Simulation summary

LDA gives an atomically thin sheet of Bi$_2$ScSbSe$_6$ [Cm] (2 layers) (remark: doubtful) a conduction band minimum below the vacuum level of 5.52 eV. r2SCAN+D3(BJ)-ATM gives the (001) surface of magnesium gallium arsenide (MgGaAs) [C2] (15.0 Å film) (remark: doubtful: the cell's symmetry or starting geometry may have kept it from a lower structure) a conduction band minimum below the vacuum level of 3.05 eV. optB88-vdW predicts that an atomically thin sheet of InSb$_5$Se$_4$Te$_5$ (remark: doubtful) has a conduction band minimum below the vacuum level of 4.57 eV. PBEsol gives the (100) surface of Cs2GeCl5Br [I4mm] (7.3 Å film) a conduction band minimum below the vacuum level of 4.63 eV. HLE16 gives VBaAsO$_6$(11$\bar{2}$0) [P312] (5.0 Å film) a conduction band minimum below the vacuum level of 6.68 eV. r2SCAN gives Cs$_2$TeCl$_4$Br$_2$(100) [I4/mmm] (7.5 Å film) a conduction band minimum below the vacuum level of 3.72 eV. HSEsol predicts that SnSi$_6$C(010) [Cm] (3.6 Å film) has a conduction band minimum below the vacuum level of 4.16 eV. rVV10 predicts that a sheet of HfZrS3Se [C2/m] (3 layers) has a conduction band minimum below the vacuum level of 5.41 eV. PBEsol+D3 predicts that the (110) surface of sodium gold carbide (NaAuC$_2$) [P4/mmm] (5.3 Å film) has a conduction band minimum below the vacuum level of 3.32 eV. BEEF-vdW predicts that the (010) surface of BaCu2Te2 [Pnma] (6.6 Å film) has a conduction band minimum below the vacuum level of 3.23 eV. r2SCAN predicts that ordered Ba$_{0.25}$Sr$_{0.75}$S(110) [P4/mmm] (9.1 Å film) has a conduction band minimum below the vacuum level of 1.70 eV. PBEsol predicts that the (001) surface of YGaF6 [Fm-3m] (4.1 Å film) has a conduction band minimum below the vacuum level of 3.65 eV. optB86b-vdW predicts that Al$_2$GaP$_2$Sb(010) [Cm] (10.0 Å film) has a conduction band minimum below the vacuum level of 4.49 eV. HSE06 predicts that ordered Cd$_{0.8}$Hg$_{0.2}$Te(010) [Cm] (4.6 Å film) has a conduction band minimum below the vacuum level of 3.24 eV. HSE06 gives the (001) surface of calcium niobium nitride (Ca$_2$NbN$_3$) [C2/c] (10.5 Å film) a conduction band minimum below the vacuum level of 1.52 eV. HISS predicts that ordered Rb$_{0.5}$K$_{0.5}$SbS$_2$(100) [C2] (11.4 Å film) has a conduction band minimum below the vacuum level of 2.78 eV. PBEsol gives ordered In$_{0.2}$Ga$_{0.4}$Al$_{0.4}$P(100) [I$\bar{4}$m2] (5.9 Å film) a conduction band minimum below the vacuum level of 5.13 eV. HSE06 gives a thin film exposing the (010) face of lithium thallium chloride (Li$_2$TlCl$_3$) (about 8 Å thick (on the ordered crystal's own axes), with In for the outermost Tl) a conduction band minimum below the vacuum level of 2.71 eV. LDA predicts that the (010) surface of bismuth niobium oxide (BiNbO$_4$) [C2/c] (5.6 Å film) has a conduction band minimum below the vacuum level of 5.11 eV. rev-vdW-DF2 gives the (101) surface of TlSe-type TlInTe2 [I4/mcm] (8.1 Å film) a conduction band minimum below the vacuum level of 4.12 eV. r2SCAN+rVV10 predicts that the (110) surface of cesium palladium chloride (CsPdCl$_3$) [Ibam] (8.3 Å film) has a conduction band minimum below the vacuum level of 4.21 eV. HSE06 predicts that the (11$\bar{2}$0) surface of calcium copper antimonide (CaCuSb) [P6$_3$/mmc] (8.8 Å film) has a conduction band minimum below the vacuum level of 2.88 eV. HSE12 gives ordered Mg$_{0.4}$Zn$_{0.6}$S$_{0.8}$Se$_{0.2}$(100) [I$\bar{4}$m2] (5.8 Å film) a conduction band minimum below the vacuum level of 2.96 eV. SCAN gives a sheet of In3GaSe4 (remark: doubtful) a conduction band minimum below the vacuum level of 4.40 eV. HISS gives the (001) surface of scandium molybdenum oxide (Sc$_2$MoO$_6$) [P4$_2$/mnm] (18.5 Å film) a conduction band minimum below the vacuum level of 1.96 eV. HSE06 predicts that ordered In$_{0.4}$Ga$_{0.2}$Al$_{0.4}$As(010) [Imm2] (8.3 Å film) has a conduction band minimum below the vacuum level of 3.84 eV. r2SCAN predicts that BaSrCdPBi(100) [Cmc2$_1$] (9.2 Å film) has a conduction band minimum below the vacuum level of 2.81 eV. PBEsol predicts that ordered Cd$_{0.2}$Hg$_{0.4}$Zn$_{0.4}$S(11$\bar{2}$0) [R3m] (6.0 Å film) has a conduction band minimum below the vacuum level of 4.30 eV. r2SCAN gives the (010) surface of Bi4S5Se [C2/m] (6.1 Å film) a conduction band minimum below the vacuum level of 4.55 eV. PBEsol gives the (100) surface of RbLiSe [P4/nmm] (20.5 Å film) a conduction band minimum below the vacuum level of 1.82 eV. HSE06 gives the (010) surface of Sr2ZnNBi [P21/m] (8.4 Å film) a conduction band minimum below the vacuum level of 2.69 eV. HSE06 predicts that the (100) surface of cesium copper selenide (CsCu$_5$Se$_3$) [Pmma] (14.9 Å film) has a conduction band minimum below the vacuum level of 3.94 eV.